{"compound": "rubidium cerium vanadium selenide Rb2Ce2VSe6", "space_group": "C2/m, no. 12", "method": "r2SCAN+rVV10", "electron density-of-states effective mass [mₑ]": 23, "N_C (300 K) [per cm³]": 2.8e+21, "E(next same-spin CB) − E(lowest CB) [eV]": 0.00, "separation between E_c↑ and E_c↓ [eV]": 0.34, "m_h [mₑ]": 25, "m_h* (DOS) [mₑ]": 14}